| compound | space group | system | functional | remark | result |
|---|---|---|---|---|---|
| Sc6CrIr5 | Immm | - | BLYP | - | DOS near EF (about ±0.4 eV) 0.526 states/eV per atom; degree of spin polarisation around EF -19.94 %; largest local spin magnetic moment μ_spin 3.108 Bohr magnetons |
| Pt6Al8Si | R-3 | on the lattice of Pt6Ga8Si | DFT (r2SCAN) | - | DOS near EF (about ±0.4 eV) 0.178 states/eV per atom |
| cubic BaPtPb | P2_13 | in the BaPtGe lattice | DFT (r2SCAN) | doubtful: the average over energy may be far from the value at the Fermi level itself, and can even change the other way | DOS near EF (about ±0.4 eV) 0.314 states/eV per atom |
| NbMo3S7Se | Cm | - | GFN1-xTB (tight binding) | - | DOS near EF (about ±0.4 eV) 0.405 states/eV per atom |
| Al6Pd5Ni | Immm | - | DFT-PBEsol | - | DOS near EF (about ±0.4 eV) 0.340 states/eV per atom |
| monoclinic Ta4ReSe10 | Cm | - | rVV10 | - | DOS near EF (about ±0.4 eV) 0.459 states/eV per atom |
| tetragonal RuIrNi4Al2C | P4/mmm | [110] axis strained uniaxially by +2.4% | DFT-PBEsol | - | DOS near EF (about ±0.4 eV) 0.622 states/eV per atom; strain-induced change in total energy 3.629 meV atom⁻¹; uniaxial stress σ (positive in tension) 4.144 GPa |
| trigonal Pb3SnCd2Te6 | P3m1 | - | DFT-PBEsol | - | DOS near EF (about ±0.4 eV) 0.153 states/eV per atom |